DFT results

1. BaCdOTe [P6_3mc]: r²SCAN with spin–orbit coupling valence-band spin-splitting energy 0.00 meV, conduction-band spin splitting 13 meV, conduction-band spin-splitting coefficient α 0.44 eV Å
2. K2CuP4O12 [Cc]: r2SCAN local magnetic moment on Cu 0.75 μB
3. KTbCu2F8 [I422]: r2SCAN average volume per atom 13.6 Å³/atom
4. InMo4Se8 [F-43m]: r2SCAN unsigned quadrupole coupling constant (QCC) of Mo 1.31 MHz, Mo NQR frequency ν_NQR (highest line) 0.372 MHz
5. barium vanadium sulfide [Cc]: r2SCAN formation energy -1.67 eV/atom
6. Cu3SiTe4 [I-42m]: r²SCAN+rVV10 average volume per atom 25.2 Å³/atom
7. Cs2TlGeCl5 [Cmc21]: r²SCAN+rVV10 mean net atomic charge of Cs from Bader analysis 0.86 e, mean net atomic charge of Tl from Bader analysis 0.72 e, mean net atomic charge of Ge from Bader analysis 1.15 e, mean net atomic charge of Cl from Bader analysis -0.72 e
8. YMnW2O8 [P-1]: r²SCAN+U O 2p orbital occupancy per atom 4.9, VBM-referenced center of mass of the occupied O 2p partial DOS -5.08 eV
9. Hf4ZnGaC2 [P-6m2]: r2SCAN R(450 nm) 39 %, R(550 nm) 37 %, R(633 nm) 50 %, R(650 nm) 51 %
10. Ca2PtAg [P2_1/m]: r2SCAN real part of the dielectric function at 633 nm -3.6, imaginary part of the dielectric constant at a wavelength of 633 nm 16
11. CuIn2Se3I [Cm]: r²SCAN+rVV10 Cu 3d orbital occupancy per atom 9.8, VBM-referenced center of mass of the occupied Cu 3d partial DOS -1.59 eV, In 5s orbital occupancy per atom 1.0, VBM-referenced center of mass of the occupied In 5s partial DOS -6.69 eV, In 5p orbital occupancy per atom 1.6, Se 4p orbital occupancy per atom 4.6
12. ZrTi4Ru5 [P4/mmm]: r2SCAN mean net atomic charge of Zr from Bader analysis 1.50 e, mean net atomic charge of Ti from Bader analysis 1.45 e, mean net atomic charge of Ru from Bader analysis -1.46 e
13. Nb12Ga3Ge [Pmmm]: r2SCAN interband ε_2 at 0.5 eV 109, interband ε_2 at 0.75 eV 54, interband ε_2 at 1 eV 29, interband ε_2 at 1.25 eV 32, interband ε_2 at 1.5 eV 31, interband ε_2 at 2 eV 28
14. Sr4Au3Al [Pmm2]: r2SCAN resistivity × MFP, worst axis 40.0 ×10⁻¹⁶ Ω m²
15. Na4P2Se6 [C2/m]: r²SCAN+rVV10 shortest P–Se distance 2.18 Å, shortest Na–Se distance 2.95 Å
16. Pt(HF2)F4 [C2/m]: r²SCAN+rVV10 magnetic moment per atom 0.00 Bohr magnetons per atom
17. C16H13NO3S2 [P2_1]: r²SCAN+rVV10 electric field gradient V_zz at N -9.36 ×10²¹ V/m², EFG asymmetry parameter η at the N site 0.41, unsigned quadrupole coupling constant (QCC) of N 4.62 MHz, N NQR frequency ν_NQR (highest line) 3.95 MHz
18. Mg2IrZn3 [R-3m]: r2SCAN C11 181 GPa, C12 67.1 GPa, C13 67.7 GPa, C33 255 GPa, C44 71.5 GPa, C14 14.2 GPa
19. AuSn [Pnma]: r2SCAN ħω_p (intraband, unscreened) 7.81 eV, minimum principal-axis bare plasma energy ħω_p,min 7.71 eV, lowest plasmon excitation energy 11.42 eV, Q_LSP (−ε′/ε″) at 633 nm 0.79, solar absorptivity of the opaque material 20 %, visible transmittance T_vis at a film thickness of 10 nm 15 %
20. MgIr [Cmmm]: r2SCAN minimum Ir–Ir interatomic distance 2.61 Å, shortest Mg–Ir distance 2.62 Å
21. Mg4HfZn5 [P4/mmm]: r2SCAN interband ε_2 at 3 eV 12, interband ε_2 at 5 eV 2.9
22. K3TcO4 [Pmn2_1]: r²SCAN shifted to the HSE06 gap calculated absorption edge offset above E_g 0.20 eV, absorption threshold for vertical transitions at α = 10 μm⁻¹ 3.20 eV, direct optical absorption coefficient α at λ = 589 nm 0.00 per μm, theoretical maximum power conversion efficiency of a 0.5 μm thick solar cell from direct absorption 6.9 %
23. Rb2Al2Si3O10 [Fdd2]: r2SCAN m_e* 0.48 m₀
24. Ca3Au4Zn2Sn2 [P-3m1]: r2SCAN calculated energy gap 0.00 eV
25. C3H4FeO5 [Pc]: r²SCAN+U+rVV10 Fe 3d orbital occupancy per atom 6.2, VBM-referenced center of mass of the occupied Fe 3d partial DOS -3.15 eV, H 1s orbital occupancy per atom 0.5, VBM-referenced center of mass of the occupied H 1s partial DOS -5.60 eV, C 2p orbital occupancy per atom 2.0, VBM-referenced center of mass of the occupied C 2p partial DOS -6.45 eV
26. La3In4Ga2 [C2/m]: r2SCAN (remark: metallic, and in good metals electrons carry most of the heat) K/G 1.46, longitudinal wave velocity 4.07 km s⁻¹, transverse wave speed c_T 2.43 km s⁻¹, average speed of sound 2.69 km s⁻¹, Debye temperature (Θ_D) 264 K, minimum lattice thermal conductivity 0.54 W/mK
27. Zr2Pd2GaSb [I-42d]: r2SCAN mean net atomic charge of Zr from Bader analysis 1.69 e, mean net atomic charge of Pd from Bader analysis -1.38 e, mean net atomic charge of Ga from Bader analysis -0.17 e, mean net atomic charge of Sb from Bader analysis -0.45 e
28. CaTiN2 [Pna2_1]: r2SCAN splitting of the top two valence bands 0.35 eV
29. CsLiGd2O4 [Cmcm], 155Gd Mössbauer spectrum: r2SCAN Gd isomer shift relative to the SmPd3 source 0.48 mm/s, eQV_zz(Gd) 3.62 mm/s, electric field gradient V_zz at Gd 8.22 ×10²¹ V/m², EFG asymmetry parameter η at the Gd site 0.50
30. Na3Mg2PaTe6 [C2/m]: r²SCAN+rVV10 shifted to the HSE06 gap calculated absorption edge offset above E_g 0.29 eV, absorption threshold for vertical transitions at α = 10 μm⁻¹ 2.48 eV, direct optical absorption coefficient α at λ = 589 nm 0.00 per μm, theoretical maximum power conversion efficiency of a 0.5 μm thick solar cell from direct absorption 13.7 %
31. dihafnium nitride [I4_1/amd]: r2SCAN real part of the dielectric function at 633 nm -1.9, imaginary part of the dielectric constant at a wavelength of 633 nm 19
32. PbY3O6 [R-3]: r2SCAN electric field gradient V_zz at Y 6.87 ×10²¹ V/m², EFG asymmetry parameter η at the Y site 0.36